Computed values

According to rev-vdW-DF2//r2SCAN+rVV10, the etch step *RuO + *O → RuO2(g) (the Ru is an adatom, and takes O from the terrace) on Ru(10-10) with its terrace covered by 9.8 O per nm² (0.92 nm² supercell) (remark: not checked against measurements; a structure isn't fully relaxed; another form of the site takes a further ligand with no barrier; its electronic state is in doubt; r2SCAN+rVV10's magnetism here may be an artefact; the open-shell product is less sure) has a ΔE_rxn including desorption of the products of 2.41 eV.
According to RPBE//r2SCAN+rVV10, the reaction I* + H* → HI(g) (recombinative desorption) at facing atoms of two dimer rows (Si-I and Si-H) on otherwise clean silicon (001)-(2×1) surface (2.36 nm² supercell) (remark: not checked against measurements; a state with two lone dangling bonds may have a lower, spin-polarized form) has an overall reaction energy, products separated of 1.98 eV.
According to optB88-vdW//rev-vdW-DF2, scission of surface-bound CH3CH into surface-bound CH3 and CH on Ir(100) (remark: not checked against measurements) has a ΔrE for separately adsorbed species of -0.38 eV.
At the rev-vdW-DF2 level, the reaction MoH2Cp2* → MoHCp2* + H* on Mo(111) (remark: this method puts whole depositions too far uphill; an adsorbate's ring lies on the surface, and has nearly left its metal) shows a ΔrE for separately adsorbed species of 0.04 eV.
At the r2SCAN+rVV10//rev-vdW-DF2 level, Al(CH3)2ClI* → Al(CH3)2Cl* + I* on Al/Cu-terminated θ-CuAl2(101) (remark: this method puts whole depositions too far uphill) shows a ΔrE for separately adsorbed species of -0.63 eV.
According to ωB97M-V//r2SCAN+rVV10, the etch step (*N)2(*NH)SiF + HF(g) + NH3(g) → (*N)2SiF2···*NH2 + NH3(g) (HF adding across the Si-N back bond (to *NH), with NH3 as the proton's relay) on β-Si3N4(0001) with 6.0 OH and 6.0 NH per nm² (1.50 nm² cell) (remark: not checked against measurements; the surface is metastable, as it has a lower form) has a reaction energy from the separated reactants to the separated products of 0.30 eV, an energy of reaction from the isolated reactants to the adsorbed products, without desorption of -0.45 eV and a product desorption energy of 0.75 eV.
At the RPBE//rev-vdW-DF2 level, the reaction HCOOH* → COOH* + H* on Rh(111) precovered with 1.9 (EtCp) per nm² (1.57 nm² cell) (remark: not checked against measurements) shows a ΔrE for separately adsorbed species of -0.68 eV.
At the r2SCAN+rVV10//rev-vdW-DF2 level, the reaction SiH* → H* + Si* on Si/Ti-terminated Ti5Si3(0001) (remark: not checked against measurements; run without spin, with rev-vdW-DF2's change with spin added; the program warned about an electronic state) shows a ΔrE for separately adsorbed species of -0.99 eV.
At the optB88-vdW//rev-vdW-DF2 level, CH2CH* → CH2* + CH* on Al/Ru-terminated RuAl(110) (remark: not checked against measurements) shows a ΔrE for separately adsorbed species of -0.13 eV.
According to RPBE//rev-vdW-DF2, the CHCC* → CH* + C2* step on Al-terminated D0₂₃ ZrAl3(110) (remark: not checked against measurements) has a ΔrE for separately adsorbed species of 0.62 eV.
At the r2SCAN+rVV10//rev-vdW-DF2 level, the reaction H2O* + O* → 2 OH* on Si/Ti-terminated C54-TiSi2(131) (axes a < b < c) (remark: not checked against measurements) shows a ΔrE for separately adsorbed species of 0.13 eV.
According to HSE06-D3(BJ)//r2SCAN+rVV10, the reaction GeH3(g) + H* → GeH4(g) (abstraction by a radical) at a surface Ge atom on (110) face of germanium capped with hydrogen atoms (1.36 nm² supercell) (remark: not checked against measurements) has a reaction energy from separated reactants to separated products of -0.58 eV, an energy of reaction from isolated reactants to adsorbed products, before any product desorbs of -0.83 eV and a desorption energy of the gaseous product of 0.25 eV.
According to rev-vdW-DF2, the reaction AlF2I* → AlF2* + I* on Al-terminated Ni2Al3(10-11) (remark: this method puts whole depositions too far uphill) has a ΔrE for separately adsorbed species of 0.03 eV.
According to r2SCAN+rVV10//rev-vdW-DF2, H loss from SiHCH3* to give SiCH3* and H* on the Si-terminated (210) facet of HfSi (axis convention b < c < a) (remark: not checked against measurements) has a ΔrE for separately adsorbed species of 0.55 eV.
According to RPBE//rev-vdW-DF2, the reaction Cu(acac)* → Cu(CH3C(O)CHC(CH2)O)* + H* on Al/Cu-terminated η2-CuAl(001) (axes b < c < a) (acac: acetylacetonate) (remark: this method puts whole depositions too far uphill) has a ΔrE for separately adsorbed species of -0.26 eV.
According to optB88-vdW//rev-vdW-DF2, the conversion of adsorbed CHCCHCHCHO and adsorbed oxygen into adsorbed CHCCHCHCO and adsorbed OH on Pt(111) (remark: not checked against measurements) has a ΔrE for separately adsorbed species of -0.66 eV.
At the optB88-vdW//rev-vdW-DF2 level, the reaction HfH(cyclo[CCHCHCHCH])Cp(NH)Cl* → HfH(cyclo[CCHCHCHCH])CpCl* + NH* on Hf/N-terminated HfN(100) (remark: this method puts whole depositions too far uphill) shows a ΔrE for separately adsorbed species of 1.35 eV.
According to rev-vdW-DF2//r2SCAN+rVV10, the reaction CH2* → CH* + H* (decomposition of an adsorbed fragment; the group's H moves to a surface Ge atom that is three or more bonds from its site) bridging neighbouring atoms of two dimers in one row (Ge and Ge) on Ge/Si(001)-2×1 with its top layer made of Ge and nothing else adsorbed (cell area 2.36 nm²) (remark: not checked against measurements; a state with two lone dangling bonds may have a lower, spin-polarized form; the surface rearranged as it relaxed) has a ΔE of 1.68 eV.
At the HSE06-D3(BJ)//r2SCAN+rVV10 level, the reaction PHC(CH3)3* → PH* + H* + CH2C(CH3)2(g) (β-hydride elimination; the group's β H atom goes to a surface As atom that is three or more bonds from its site) at two bonded surface atoms (Ga-PHC(CH3)3 and As-H) on otherwise clean (110)-oriented GaAs surface (1.35 nm² supercell) (remark: not checked against measurements) shows an overall reaction energy, products separated of 2.47 eV, a pre-desorption reaction energy (to adsorbed products) of 2.08 eV and a desorption energy of the gaseous product of 0.39 eV.
According to HSE06-D3(BJ)//r2SCAN+rVV10, the reaction O-SiH2(NEt2)* + H2O2 → O-SiH2(OOH)* + HNEt2 (co-reactant's ligand exchange; following O-H* + SiH2(NEt2)2 → O-SiH2(NEt2)* + HNEt2; the grafted Si is bonded to one O of the surface) on α-cristobalite SiO2(101) with 4.9 single silanols per nm² (1.63 nm² cell) (remark: not checked against measurements; other bonds change too) has a reaction energy from separated reactants to separated products of -0.22 eV, an E(adsorbed products before desorption) − E(separated reactants) of -1.03 eV and a desorption energy of the gas-phase product of 0.80 eV.
According to rev-vdW-DF2//r2SCAN+rVV10, the reaction O-H* + O-Ga(OH)2* → (O)2Ga(OH)* + H2O (condensation; following O-H* + GaMe3 → O-GaMe2* + CH4 and then O-GaMe2* + H2O → O-GaMe(OH)* + CH4 and then O-GaMe(OH)* + H2O → O-Ga(OH)2* + CH4; the grafted Ga is bonded to one O and one OH of the surface) on hydroxylated monoclinic-phase HfO2 (-111), OH site density 2.3 per nm² terminal plus 2.3 per nm² bridging (1.31 nm² supercell) (remark: not checked against measurements) has an overall reaction energy, products separated of 1.96 eV, a pre-desorption reaction energy (to adsorbed products) of 0.93 eV and a desorption energy of the gaseous product of 1.03 eV.
At the RPBE//rev-vdW-DF2 level, the reaction Sc(Me-amd)(Cp)* → Sc(Me-amd)* + (Cp)* on Sc/Si-terminated ScSi(010) (axes c < a < b) (Me-amd: N,N'-dimethylacetamidinate) (remark: this method puts whole depositions too far uphill) shows a ΔrE for separately adsorbed species of 1.04 eV.
At the optB88-vdW//rev-vdW-DF2 level, the surface step SiClCH3* → CH3* + SiCl* on molybdenum/silicon-terminated tetragonal MoSi2(110) (remark: not checked against measurements) shows a ΔrE for separately adsorbed species of 0.56 eV.
According to RPBE//rev-vdW-DF2, CH3CH(CH3)NCH(ads) → CH3C(CH3)NCH(ads) + H(ads) on NiSi(010) (Ni/Si termination, b < a < c) (remark: not checked against measurements) has a ΔrE for separately adsorbed species of 0.53 eV.